Calculated properties

Formula & Symmetry & Case & Method & Remark & Result \\
\hline
HfTiSi4N8 & Pm & - & r2SCAN+rVV10 & - & hole mass (harmonic mean over directions) 1.294 m_e \\
germanium(II) selenide (GeSe) & - & 2D sheet, +3% biaxial strain in its plane & DFT-PBE & - & hole mass (harmonic mean over directions) 0.403 m_e; energy relative to the unstrained cell 10.19 meV/atom; mean in-plane stress, positive in tension 1.217 N/m \\
Sn3In2O6 & I4/mmm & on the lattice of Pb3In2O6 & DFT (r2SCAN) & - & hole mass (harmonic mean over directions) 0.690 m_e \\
Pb7S2Se5 & R-3m & - & DFT-PBEsol & doubtful & hole mass (harmonic mean over directions) 0.113 m_e \\
W2TeO9 & Cmmm & -1.2% uniaxial strain along [100] & DFT-PBE & doubtful & hole mass (harmonic mean over directions) 1.730 m_e \\
Hf2SnSiO8 & I-4m2 & -1.2% uniaxial strain along [110] & DFT-PBE & - & hole mass (harmonic mean over directions) 3.736 m_e; energy relative to the unstrained cell 0.684 meV/atom; uniaxial stress, positive in tension -1.500 GPa \\
Al3As2Sb & C222 & - & DFT (r2SCAN) & - & hole mass (harmonic mean over directions) 0.261 m_e; energy relative to the I-4m2 order -0.354 meV/atom \\
AgCuBr2 & R3m & +2.25% uniaxial strain along [0001] & DFT-PBE & - & hole mass (harmonic mean over directions) 0.515 m_e; energy relative to the unstrained cell 1.461 meV/atom; uniaxial stress, positive in tension 0.809 GPa \\